Simulation summary

wurtzite gallium nitride, H_i–Cd_Ga center, charge state 0, Cs symmetry; HSE06 at r²SCAN's lattice; bond length H-N (at the defect) 1.025 Å; distance H···N (to the nearest acceptor that the defect's H faces) 2.194 Å
α-cristobalite SiO2(101) with 4.9 single silanols per nm², band of the torsion of OH bonded to Si (one mode per cell) at the reacting site before the step O-Hf(C5H5)(NMe2)2* → O-HfH(C5H5)(NMe2)* + MeN=CH2 (earlier: HfCp(NMe2)3 binds at O-H and loses NMe2 as HNMe2), 1.6 nm² cell; rev-vdW-DF2 (remark: not checked against measurements); infrared intensity (per cell, field normal to the surface) 1.8 km/mol
B3-type AlN with Y at 16.7% cation-site occupancy, fully relaxed Al40Y8N48 supercell, one special quasi-random structure; HSE06 on r²SCAN+rVV10 geometries (remark: not checked against measurements); energy relative to the wurtzite phase -10.6 meV per formula unit
amorphous In-Ga-Zn oxide (In:Ga:Zn = 2:1:2), O atom (bonded to 2 In, 1 Ga and 1 Zn; 2.90 Å from the defect) at an O vacancy holding one H (charge +1; as H on metal; the missing O was bonded to 2 In, 1 Ga and 1 Zn; nearest metals Zn at 1.9 Å, In at 2.2 Å, Ga at 2.4 Å, In at 2.6 Å and Zn at 3.1 Å); r²SCAN (remark: such values missed their lab check; a learned potential made the glass); quadrupole coupling C_Q of ¹⁷O -1.96 MHz; field-gradient asymmetry η 0.39
tBuOH adsorbed on bare α-Al2O3(0001), adsorbed without dissociation, 0.73/nm²; r²SCAN+rVV10; net Bader charge on the adsorbate 0.01 e; vacuum level shift on adsorption -0.75 eV
a-InGaZnO4 obtained at a quenching rate of 270 K ps⁻¹, O atom (bonded to 2 In, 1 Ga and 1 Zn at 1.90 to 2.35 Å), melt-quench model no. 5, without defects; LAK on r²SCAN geometries (remark: such values missed their lab check; a learned potential made the glass); quadrupole coupling C_Q of ¹⁷O 1.86 MHz
YAG (Y3Al5O12) (Ia-3d), interstitial B, with the pure elements as reservoirs; HSE (remark: a lower state may be missing; not checked against measurements); formation energy with Fermi level in mid gap 1.00 eV; most stable charge with Fermi level in mid gap 3 e; formation energy with Fermi level at valence band top (charge +3) -8.44 eV; formation energy with Fermi level at valence band top (charge +1) 0.79 eV; formation energy with Fermi level at valence band top (charge 0) 6.18 eV; formation energy with Fermi level at valence band top (charge -1) 11.79 eV
the aqueous cleavage of the Si-H bond of SiH2F-H by water, 3 further explicit waters, in pure water, associative path; ωB97M-V/C-PCM//B3LYP-D4 (remark: this method missed its lab check; no saddle was found, so a constrained structure stands in for it; in ωB97M-V/SMD it lies below a neighboring minimum, so is no barrier from that side); Gibbs energy of the first transition state relative to the separated reactants (Si-O forms, 25 °C) 20.7 kJ/mol
rutile TiO2, (111) film strained 25% of the way to the lattice of WO2, space group C2/c; GGA-PBEsol (remark: not checked against measurements); lowest zone-center optical phonon (24-atom cell, no LO-TO splitting) 35 cm-1; highest zone-center optical phonon (24-atom cell, no LO-TO splitting) 785 cm-1
rutile titanium dioxide, Cu_Ti, charge -1, spin 1, about D2h symmetry, nucleus: Ti with 6 O at 1.92 to 2.00 Å, 3.54 Å from the atom with the most spin, mean of 4 alike; HSE (remark: not checked against measurements); quadrupole coupling eQVzz/h of ⁴⁷Ti -20.3 MHz; field-gradient asymmetry η 0.56
the aqueous cleavage of the Si-O bond of Si(OSiH3)2(OH)-OSiH3 (a cluster model of SiO2) by NH3, 3 further explicit waters, etchant at 1 mol/L, associative path; ωB97M-V/SMD//B3LYP-D4 (remark: this method missed its lab check); Gibbs energy of the reactant complex relative to the separated reactants (25 °C) 11.8 kJ/mol; Gibbs energy of the first transition state relative to the separated reactants (Si-N forms, 25 °C) 58.3 kJ/mol; Gibbs energy of the first intermediate relative to the separated reactants (adduct, 25 °C) 44.3 kJ/mol; Gibbs energy of the second transition state relative to the separated reactants (Si-O forms, 25 °C) 82.0 kJ/mol; Gibbs energy of the second intermediate relative to the separated reactants (adduct, 25 °C) 76.9 kJ/mol; Gibbs energy of the third transition state relative to the separated reactants (2 H transfers, 25 °C) 113.2 kJ/mol
the gas-phase reaction Ti(NMe2)3(OEt) → Ti(NMe2)2(OEt) + NMe2; ωB97M-V//PBE0-D3(BJ) (remark: not checked against measurements; unsure, as CCSD(T) disagrees); bond dissociation enthalpy at 298 K 307.7 kJ/mol; Gibbs energy of reaction at 298 K and 1 bar 248 kJ/mol; Gibbs energy of reaction at 500 K and 1 bar 207 kJ/mol; Gibbs energy of reaction at 700 K and 1 bar 166 kJ/mol
glassy In2O3, O atom (bonded to 3 In; 2.60 Å from the defect) at an O vacancy holding two H (charge 0; as two H on metals; the missing O was bonded to 4 In; nearest metals In at 2.0 Å, In at 2.1 Å, In at 2.9 Å, In at 3.2 Å and In at 3.6 Å); r²SCAN (remark: not checked against measurements; a learned potential made the glass; the structure isn't a minimum in HSE06; with the core hole its sign may differ); initial-state O 1s binding-energy shift (relative to its element's mean in the defect-free film) -0.06 eV; initial-state O 1s binding-energy shift (relative to the same atom without the defect) -0.01 eV
L10 GaTi, r²SCAN geometry; r²SCAN + Boltzmann transport with a constant mean free path (remark: this method missed its lab check); apparent carrier density from the size of the mean Hall coefficient at 295 K 18.7 ×10²² cm⁻³; Hall mobility at 295 K per nm of mean free path 0.340 cm²/(V s)
subsurface oxygen occupying an interstitial position in Ru(10-10), O: 1.4 at./nm², strongest-binding site ≤ 2.15 Å deep; BEEF-vdW on rescaled rev-vdW-DF2 geometries (remark: the same calculation in rev-vdW-DF2 missed its lab check on pure metals); absorption energy (O taken from gaseous H2O minus H2, negative if exothermic) 3.37 eV; energy relative to O on the surface 3.65 eV
cubic gallium phosphide, Si_P, growth conditions chosen to minimise the dopant's formation energy, chemical potentials of 0 eV (Si) and -1.05 eV (P) referenced to the elements; r²SCAN with HSE06 band edges (remark: not checked against measurements); formation energy with Fermi level at valence band top (charge 0) 1.31 eV; formation energy with Fermi level at valence band top (charge -1) 1.53 eV; formation energy with Fermi level in mid gap 0.40 eV